r2SCAN ΔSCF on r2SCAN+rVV10 geometries predicts that an O atom (in C4H12NO3Si; bonded to H and O; accepting 2 H bonds from O, donating an H bond to O) of the adsorbed product of the step O-SiMe2(NMe2)* + O3 → O-SiMe2(NMeCH2-OOOH)* (earlier: SiMe2(NMe2)2 binds at O-H and loses NMe2 as HNMe2) on α-cristobalite SiO2(101) with 4.9 single silanols per nm² (coverage 0.61 per nm²) (remark: not checked against measurements; the product may have lower forms) has an initial-state part of the O 1s shift (relative to O bonded to O in gaseous O3) of -0.62 eV.

PBEsol ΔSCF on HSE06 geometries gives an O atom (bonded to 1 Si at 1.63 Å and 2 Hf at 2.02 to 2.35 Å; 3.3 Å from the defect's centre; at the interface) at an O vacancy (charge -1; spin moment 1 μB; 0.2 Å into the monoclinic HfO2 from the interface) in a stack of monoclinic HfO2(001)/amorphous SiO2 stack (remark: atoms' shifts narrowly missed their lab check; one small model of the interface) an initial-state part of the O 1s shift (relative to the same atom without the defect) of -0.29 eV and a final-state (screening) part of the O 1s shift (relative to the same atom without the defect) of -0.01 eV.

r2SCAN ΔSCF on r2SCAN+rVV10 geometries gives an O atom (in C9H24HfN3O3; bonded to 2 O, and to Hf of the surface) of the adsorbed product of the step O-Hf(NEtMe)3* + O3 → O-Hf(NEtMe)2(NMeCHMe-OOOH)* (earlier: Hf(NEtMe)4 binds at O-H and loses NEtMe as HNEtMe) on hydroxylated monoclinic HfO2(-111), with 2.3 terminal OH and 2.3 bridging OH per nm² (coverage 0.76 per nm²) (remark: its lab check passed, but had no case like this; the product may have lower forms) an initial-state part of the O 1s shift (relative to the substrate's own line) of 5.00 eV.

r2SCAN ΔSCF on r2SCAN+rVV10 geometries gives a surface O atom (bonded to 4 La; 3.4 Å below the adsorbate-free surface's top heavy atom) beside the adsorbed product of the step O-H* + MoO2Cl2 → O-MoO2Cl* + HCl on hydroxylated hexagonal La2O3(0001), with 10.0 OH per nm² (coverage 0.83 per nm²) (remark: its lab check passed, but had no case like this; one of several forms of this termination; the surface is metastable, as it has a lower form; the substrate's O line converged slowly; the product may have lower forms) an initial-state part of the O 1s shift (relative to the substrate's own line) of -0.36 eV.